First-principles data

Calculations on a neutral vacant Cu site (Va_Cu) (4-fold site) in tetragonal LuBa2Cu3O6 (P4/mmm, No. 123) (48-atom host supercell) with r²SCAN yield a mean radial displacement of the defect's first coordination shell (positive outward) of 0.100 Å and a maximum host-atom displacement Δr_max of 0.133 Å. Calculations on neutral antisite Ni on the Al sublattice (Ni_Al) in hexagonal YNiAl (P-62m, No. 189) (27-atom host supercell) with GGA-PBEsol yield a mean radial displacement of the defect's first coordination shell (positive outward) of -0.021 Å and a maximum host-atom displacement Δr_max of 0.086 Å.